Simulation summary

We ran DFT (r2SCAN) on a Zn atom (bonded to 4 O; 2.44 Å from the defect) at interstitial H (charge -1; as a hydroxyl; nearest metals Zn at 2.4 Å, Zn at 2.4 Å, In at 2.6 Å, Zn at 2.7 Å and In at 2.9 Å) in non-crystalline In-Zn oxide of metal composition In:Zn = 1:5 (remark: such values missed their lab check; a learned potential made the glass; it may ionize in a larger cell; metals trap two of the electrons, and in HSE06 such forms are almost never as stable as charge +1; the sign means little, as η is near 1) and found that its quadrupole coupling C_Q of ⁶⁷Zn is -18.3 MHz and its field-gradient asymmetry η is 0.93.

When tantalum at an interstitial site (Ta_i) in trigonal tellurium (P3121) is calculated with DD-RSH-CAM (remark: an unsure finite-size correction; a lower state may be missing; spin-orbit coupling matters here, and is left out; less sure for a partly filled d or f shell; a charge may not be stable; this method missed its lab check), the transition level below conduction band (+3/+2) is 0.39 eV, the transition level below conduction band (+2/+1) is 0.13 eV and the transition level below conduction band (+1/0) is 0.09 eV.

When B_1 on clean RuAl(110) is calculated with r2SCAN+rVV10 (remark: not checked against measurements; the slab's magnetism may be an artefact), the adsorption energy from the free atom (negative if bound) is -6.586 eV.

When ZrCl4 adsorbed on Co(0001), with a full layer of H in fcc hollows (coverage 1.19 per nm², intact) is calculated with vdW-DF2 (remark: not checked against measurements), the adsorption energy (negative if bound) is -0.42 eV.